Boltzmann equation in r2SCAN+rVV10 gives rhombohedral SnPt2SiSe2 [R3] (temperature: 300) a lattice thermal conductivity (κxx + κyy + κzz)/3 at room temperature (r2SCAN, BTE) of 11.36 W m⁻¹ K⁻¹, a lattice contribution to the thermal conductivity along the least conducting axis at room temperature, calculated by solving the BTE with the r²SCAN functional of 10.85 W m⁻¹ K⁻¹, a ratio of κL in the most conductive direction to that in the least conductive at room temperature (Boltzmann transport, r²SCAN) of 1.07, a r2SCAN Boltzmann-equation mean phonon linewidth relative to frequency at room temperature of 0.34 % and an off-diagonal fraction κOD/κL at room temperature (BTE, r2SCAN) of 1.01 %. hybrid DFT (HSE06) gives trigonal PbAs2O6 [P-31m] a calculated electronic band gap of 3.9 eV.